Computed values

r2SCAN+U gives BaFe(SeO4)2 (P-1) a mean electron effective mass of 0.54 electron masses. DFT-r2SCAN gives the Cu-Zn-Al compound Cu2Zn3Al (Fddd, No. 70) a width of hyperbolic range of 0.00 eV and a mean interband ε2 from 800 to 2500 nm of 36. r2SCAN+rVV10 gives NH4ZnBr3 (P1, No. 1) a mean Bader charge (N) of -1.15 e, a mean Bader charge (H) of 0.48 e, a mean Bader charge (Zn) of 1.02 e and a mean Bader charge (Br) of -0.60 e. DFT-r2SCAN gives ZrIrAs (Imm2) a mean Bader basin volume (Zr) of 13.5 Å³, a mean Bader basin volume (Ir) of 21.1 Å³ and a mean Bader basin volume (As) of 17.5 Å³.